Calculated properties

Task: estimate the DFT-LDA result for the (110) surface plane of body-centered cubic Nb (d_slab = 7.0 Å) (remark: doubtful: it includes the strain energy of another functional's geometry).
Answer: surface energy 2.5 J/m²
In experiments on Nb (Im-3m), the mean surface energy is 2.1 J/m² (high temperature, near melting point).

Task: estimate the PET-MAD-S 1.6 (machine-learned potential) result for the (112̄0) surface plane of ordered In₀.₅Al₀.₅P₀.₅As₀.₅ in R3m (d_slab = 6.2 Å).
Answer: surface energy 0.7 J/m²

Q: What does r2SCAN meta-GGA give for the neutral point defect V_O (site 3 of 3) in Ge2 O6 Sn1 in C2 (36-atom host supercell, chemical potentials taken from the elemental phases)?
A: The formation energy is 3.4 eV.

Q: What does DFT (PBE) give for ZrGe2SiO8 in Pm?
A: The hole mass (harmonic mean over directions) is 1.613 m_e.

Q: What does r2SCAN+rVV10 give for O4 Ta1 Y1 in P2₁?
A: The calculated band gap is 3.6 eV.
When O4 Ta1 Y1 (phase not stated) is measured, the optical gap is 5.1 eV (absorbance spectrum).

Task: estimate the DFT (PBE) result for a neutral Hf vacancy (site 2 of 2) in Hf3ZrO8 in P2/m (24-atom cell, from the pure elements).
Answer: formation energy 17.0 eV

Task: estimate the PET-OMat-S (machine-learned potential) result for Ca2 Pt1 Zn1 in Amm2.
Answer: shear modulus (Hill average) 20.63 GPa, Young's modulus (Hill average) 53.56 GPa, Poisson's ratio (Hill average) 0.298, longitudinal speed of sound in a polycrystal 3.543 km/s, transverse speed of sound in a polycrystal 1.901 km/s and elastic Debye temperature 216.8 K

Q: What does DFT (PBEsol) give for ordered Mg₀.₅Zn₀.₅S₀.₅Se₀.₅ in P3m1?
A: The lattice constant a is 3.967 Å and the lattice constant c is 19.78 Å.